First-principles data

We ran r2SCAN+rVV10 on the reaction Si-N + HCl → Si-Cl + H-N of one molecule with one Si-N bond in hydrogenated silicon-rich silicon nitride (SRN, a-SiN:H, H atomic fraction 13%) represented by Si52N56H16 (at one 1.73 Å bond picked as typical, with the attacked Si bonded to 1 H, 2 N and 1 Si, and the leaving N to 3 Si at angles of 108° and 127° to the bond, in the product) (remark: the glass is a bond-switching model; the attacked bond doesn't fully break) and found that its distance between the attacked Si and the leaving N is 2.06 Å, its Si(attacked)–Cl(molecule) distance is 2.15 Å, its distance between the Cl of the molecule and the transferred H is 3.71 Å and its distance of the transferred hydrogen atom from the leaving nitrogen atom is 1.03 Å.